According to r²SCAN, a B substitutional on Ga adjacent to interstitial H in ZB gallium(III) arsenide (charge 0, C3v symmetry, atom: the defect's B, with 1 H and 3 As as neighbours) has an on-site force constant (stiffest axis, with all other atoms held) of 20.9 eV/Å², an on-site force constant (middle axis, with all other atoms held) of 11.0 eV/Å² and an on-site force constant (softest axis, with all other atoms held) of 10.9 eV/Å².

At the r2SCAN+rVV10 level, the removal of one surface atom as Ru(g) on initially bare RuAl(110), after adsorbing 8.0 Br per nm² (1.00 nm² cell) (remark: not checked against measurements; an upper bound; r2SCAN+rVV10's magnetism here may be an artefact) shows a removal energy (at the easiest site found, with any ligands taken from the surface) of 6.92 eV.

At the rev-vdW-DF2 level, the reaction cyclo[CH(Si)CHCHCHCH]* → (Cp)* + Si* on Si-terminated C49-TiSi2(021) (axes a < c < b) shows a Si-C distance in the transition state (breaking bond) of 2.37 Å, a magnitude of the transition state's imaginary frequency (rigid slab) of 128 cm-1, a net Bader charge on the adsorbate in the transition state of -0.48 e and a zero-point correction to the forward barrier of -0.04 eV.

At the LAK on r2SCAN geometries level, a Zn atom (bonded to 4 O; 3.74 Å from the defect) at interstitial H (charge +1; as a hydroxyl; nearest metals In at 2.5 Å, In at 2.6 Å, Zn at 2.7 Å, In at 2.8 Å and Zn at 2.8 Å) in amorphous In-Ga-Zn-O (In:Ga:Zn = 1:1:2) (remark: such values missed their lab check; a learned potential made the glass; the sign means little, as η is near 1) shows a quadrupole coupling C_Q of ⁶⁷Zn of 18.8 MHz.

At the r²SCAN level, interstitial H in MoN (space group Pnma) (another low site, H next to 3 Mo and 4 N, 1.73 Å from the nearest ideal Mo site) (remark: rough, from a coarse k-mesh) shows a relaxation volume of 2.8 Å³.

According to PBEsol on HSE06 geometries, a Cl substitutional on O adjacent to an Al vacancy in sapphire (aluminium oxide) (charge -1, spin 1/2, about C1 symmetry, nucleus: Al with 6 O at 1.82 to 1.99 Å, 1.93 Å from the atom with the most spin) (remark: the sign means little, as η is near 1) has a quadrupole coupling eQVzz/h of ²⁷Al of 3.18 MHz.

According to scalar-relativistic r2SCAN, the isolated neutral N–I diatomic system (state: lowest found, energy reference: free atoms) (remark: not checked against measurements) has an interaction energy (1.1 Å apart) of 42.28 eV, an interaction energy (1.2 Å apart) of 24.68 eV, an interaction energy (1.3 Å apart) of 13.58 eV, an interaction energy (1.4 Å apart) of 6.724 eV, an interaction energy (1.5 Å apart) of 2.581 eV and an interaction energy (1.6 Å apart) of 0.150 eV.

According to HSE06-D3(BJ)//r2SCAN+rVV10, a neutral Ge atom on Si's site in H-capped 4H-SiC(000-1) (0.98 nm² supercell) (remark: r2SCAN+rVV10 missed its lab check) has a segregation energy from the sixth atomic layer to the second atomic layer (negative if favourable) of -0.04 eV and a segregation energy from the sixth atomic layer to the fourth atomic layer (negative if favourable) of 0.03 eV.

At the harmonic transition-state theory on r2SCAN+rVV10//rev-vdW-DF2 level, the reaction CH3NH2* → CH2NH2* + H* on N/Ti-terminated TiN(100) (remark: the same calculation in rev-vdW-DF2 missed its lab check on barriers) shows a log10 of the forward rate constant in s⁻¹ (200 °C) of -3.3, a log10 of the forward rate constant in s⁻¹ (300 °C) of -0.6, a log10 of the forward rate constant in s⁻¹ (400 °C) of 1.2, a log10 of the backward rate constant in s⁻¹ (300 °C, per site at unit coverages) of 5.8 and a log10 of the reaction probability per collision from the gas (300 °C) of -8.1.

According to TASK on r2SCAN geometries, heavily silicon-doped ZnO (P63mc, 2.78% of the zinc replaced, 1.2×10²¹ dopant atoms/cm³) (periodic dopants in the neutral charge state, lattice vectors of the r2SCAN-relaxed undoped host, spin-orbit effects omitted) (remark: not checked against measurements) has a Fermi level above the conduction band edge (undoped host with as many electrons in rigid bands) of 1.615 eV and a density of states at the Fermi level (undoped host with as many electrons in rigid bands) of 3e+21 per eV per cm³.

At the r2SCAN-D4//ωB97X-D3(BJ) level, the gas-phase ion-pair formation e⁻ + InMe(O2CH) → In(O2CH)⁺ + CH3⁻ + e⁻ (remark: not checked against measurements) shows a thermochemical threshold energy at 0 K of 9.76 eV.

According to transition-state theory on optB88-vdW//r2SCAN+rVV10, the reaction OH* + EtSH → SEt* + H2O (EtSH = ethanethiol) on a-SiO2 slab with 4.1 surface OH per nm² (1.45 nm² supercell, gas pressure 10 Pa) (remark: r2SCAN+rVV10 missed its lab check on sticking probabilities; one patch of a glass that a learned potential made; the slab has a lower form) has a log10 of the net rate per site in s⁻¹, ignoring competing reactions (150 °C) of -11.4, a log10 of the net rate per site in s⁻¹, ignoring competing reactions (250 °C) of -9.3, a log10 of the net rate per site in s⁻¹, ignoring competing reactions (350 °C) of -7.9 and a log10 of the net rate per site in s⁻¹, ignoring competing reactions (450 °C) of -6.8.